formula, space group, theory, magnetization M [μB per atom]
monoclinic Mn6(PO4)4·H2O, "Cc, #9", r²SCAN+U, 0.00